First-principles data

P incorporated on the O sublattice (P_O) in monoclinic hafnium dioxide [P2_1/c] (O site, CN = 3 (Hf), d_avg = 2.08 Å, M = 0 μB (q = +1), 1 μB (q = 0)) was studied in r²SCAN (remark: it has rearranged away from the named sites; a lower electronic state was found; one charge is never the lowest (negative U); such energies were too low in their lab check), where its vertical photoionization energy (electron release from charge 0) equals 3.72 eV.
H in an interstitial position (H_i) in α-aluminium oxide [R-3c] (overall spin moment 0 μB when the defect charge is +1, 1 μB when it is 0) was studied in DD-r²SCAN (remark: one charge is never the lowest (negative U); such values missed their lab check), where its vertical photoionization energy (electron release from charge 0) equals 7.61 eV and its vertical emission energy if radiative (hole capture at charge 0) equals 2.54 eV.
Within HISS, Ga on Hf's site in HfZrO4 [Pc] (net spin 1 μB at charge 0 and 0 μB at charge -1) (remark: the same atoms are lower as another defect; the host also self-traps holes; such values missed their lab check) is found to have a vertical photoionization energy (hole release from charge 0) of 2.98 eV.
Cr on In's site in bixbyite In2O3 [Ia-3] (on the In site with 6 O neighbours at a mean 2.19 Å, net spin 2 μB at charge +1 and 3 μB at charge 0, in a metastable form at charge 0) was studied in r²SCAN (remark: such energies were too low in their lab check), where its vertical photoionization energy (electron release from charge 0) equals 1.28 eV.
The Si–vacancy complex (Si_Ga–Vac_O) in indium gallium zinc oxide [P2/m] (cation-ordered structure, O site coordinated by 1 Ga + 3 In (mean distance 2.15 Å), total magnetic moment 0 μB for q = +3 and 1 μB for q = +2) was studied in r²SCAN (remark: one charge is never the lowest (negative U); the pair isn't bound at some charges; such energies were too low in their lab check), where its vertical photoionization energy (electron release from charge +2) equals 0.92 eV and its vertical emission energy if radiative (hole capture at charge +2) equals 0.88 eV.
An O vacancy defect (Vac_O) in beta-gallia (oxygen site having 4 gallium neighbours, mean distance 2.01 Å, excess of spin-up over spin-down worth 0 μB at charge +2 and 1 μB at charge +1, charge +1 relaxed to a metastable form) was studied in HSE (remark: one charge is never the lowest (negative U); such energies were too low in their lab check), where its vertical photoionization energy (electron release from charge +1) equals 1.35 eV.
The Ga–H complex (Ga_Si–H_i) in α-quartz silicon(IV) oxide (overall spin moment 0 μB when the defect charge is 0, 1 μB when it is -1) was studied in r²SCAN (remark: it has rearranged away from the named sites; one charge is never the lowest (negative U); such energies were too low in their lab check), where its vertical photoionization energy (electron release from charge -1) equals 2.96 eV and its vertical emission energy if radiative (hole capture at charge -1) equals 3.64 eV.
F incorporated on the C sublattice (F_C) in 4H-carborundum [P6_3mc] (at a hexagonal (h) C lattice site, total spin moment 1 μB in the 0 charge state and 0 μB in the -1 charge state, a metastable rather than ground state in the 0 charge state) was studied in r²SCAN (remark: such energies were too low in their lab check), where its vertical photoionization energy (electron release from charge -1) equals 0.58 eV and its vertical emission energy if radiative (hole capture at charge -1) equals 2.03 eV.
Within HSE, Sn incorporated on the Al sublattice (Sn_Al) in wurtzite aluminium nitride (overall spin moment 1 μB when the defect charge is 0, 0 μB when it is -1) (remark: one charge is never the lowest (negative U); such energies were too low in their lab check) is found to have a vertical photoionization energy (electron release from charge -1) of 2.54 eV and a vertical emission energy if radiative (hole capture at charge -1) of 3.06 eV.
Within r²SCAN, Sb incorporated on the N sublattice (Sb_N) in beta-trisilicon tetranitride (N site, CN = 3 (Si), d_avg = 1.74 Å, M = 0 μB (q = 0), 1 μB (q = -1)) (remark: it has rearranged away from the named sites; one charge is never the lowest (negative U); such energies were too low in their lab check) is found to have a vertical photoionization energy (electron release from charge -1) of 2.45 eV and a vertical emission energy if radiative (hole capture at charge -1) of 2.54 eV.
Co incorporated on the Zr sublattice (Co_Zr) in monoclinic zirconium oxide (overall spin moment 4 μB when the defect charge is +1, 5 μB when it is 0) was studied in DD-r²SCAN (remark: the same atoms are lower as another defect; the spin is unsure; the host also self-traps holes; such values missed their lab check), where its vertical photoionization energy (hole release from charge +1) equals 1.86 eV.